1. orthorhombic Ac(CN2)F (Cmcm): DFT-r2SCAN mean Bader basin volume (Ac) 21.1 Å³, mean Bader basin volume (C) 5.9 Å³, mean Bader basin volume (N) 15.5 Å³, mean Bader basin volume (F) 14.4 Å³